Simulation summary

| crystal | system | functional | remark | relative energy ΔE referenced to 0.5 perovskite SrTiO3 and 0.5 perovskite LaScO3 [meV per formula unit] |
|---|---|---|---|---|
| SrTiO3–LaScO3 perovskite superlattice with (111) orientation | 2 and 2 cation planes in turn, stress-free | HSE06 on r2SCAN+rVV10 geometries | not checked against measurements | 39.9 |